First-principles data

Crystal & Symmetry & Functional & Result \\
\hline
tetragonal niobium digermanide & I4/mmm, #139 & HSE & atomic volume 16.1 Å³ per atom \\
tetragonal MgScHf$_{2}$N & P4/mmm, #123 & HSE & formation enthalpy -0.73 eV/atom \\
MgCd2Zn3Te6 & Cm & HSE & formation enthalpy -0.66 eV/atom \\
CoSn2 & Fm-3m & PET-OMAD-S (machine-learned potential) & Poisson's ratio (Voigt–Reuss–Hill average) 0.298; speed of sound (longitudinal, polycrystalline) 4.365 km/s; polycrystalline transverse sound velocity 2.341 km/s; θ$_{D}$^el 292.1 K \\